Computed values

Formula & Symmetry & Case & Method & ¹³C Fermi contact term a [MHz] & ¹³C anisotropic hyperfine parameter b (A∥ = a + 2b) [MHz] & net unpaired spin inside the atomic Voronoi polyhedron [electrons] & s contribution to the site's PAW-sphere spin magnetisation [electrons] & p-projected spin magnetization within the atom's PAW sphere [electrons] \\
\hline
cubic carbon & No. 227 & complex of aluminum at a substitutional site and interstitial carbon, charge 0, spin 1/2, about C1 symmetry, nucleus: C with 4 C at 1.50 to 1.56 Å, 2.18 Å from the atom with the most spin & DFT-HSE06 & 46.1 & 4.14 & 0.035 & 0.006 & 0.017 \\
4H-silicon carbide & - & complex of a chlorine dopant on a carbon site and a phosphorus dopant on a silicon site, 4H polytype, charge -1, spin 1/2, on the hexagonal site of C and the quasi-cubic site of Si, about C1 symmetry, nucleus: C with 4 Si at 1.83 to 1.89 Å, 1.83 Å from the atom with the most spin & DFT-HSE06 & 27.2 & 2.52 & 0.033 & 0.004 & 0.008 \\